First-principles data

ωB97M-V//r2SCAN+rVV10 run on ZnF2 (bulk) (P42/mnm), etch reaction ZnF2(s) + HNMe2(g) → ZnF(NMe2)(g) + HF(g) (remark: only r2SCAN+rVV10 has a lab check's verdict) finished: overall reaction energy per atom removed = 3.31 eV
transition-state theory on r2SCAN+rVV10 run on clean TiN(100), reaction [C5H7O2]* + Ru(chd)(CO)3 → [C5H7O2]Ru(chd)(CO)2* + CO (Ru(chd)(CO)3 = tricarbonyl(1,3-cyclohexadiene)ruthenium) at a full inhibitor layer of acetylacetone (enol) (bound by Hacac → C5H7O2* + ½ H2; 3.4 per nm²), less one molecule per cell,, 1.78 nm² cell, gas at 10 Pa (remark: not checked against measurements; from a constrained structure, not a true saddle; its electronic state is in doubt; the final products' energy is unknown; with estimated vibrations) finished: log10 of the net rate per site in s⁻¹, ignoring competing reactions (150 °C) = -24.9, log10 of the net rate per site in s⁻¹, ignoring competing reactions (250 °C) = -20.5, log10 of the net rate per site in s⁻¹, ignoring competing reactions (350 °C) = -17.5
transition-state theory on ωB97M(2)//PBE0-D3(BJ) run on gas-phase reaction Zr(NMe2)3(NEt2) → ZrH(NMe2)3 + EtN=CHMe (remark: not checked against measurements; the saddle lies below the separated products) finished: log10 of the high-pressure rate constant in s⁻¹ (200 °C) = -4.5, log10 of the high-pressure rate constant in s⁻¹ (300 °C) = -1.5, log10 of the high-pressure rate constant in s⁻¹ (400 °C) = 0.7
ωB97M-V//ωB97X-D3(BJ) run on gas-phase dissociative electron attachment e⁻ + CrO2H(OiPr) → Cr(O)H(OiPr) + O⁻ (remark: not checked against measurements; the double hybrid and the other functionals disagree) finished: thermochemical threshold energy at 0 K = 2.83 eV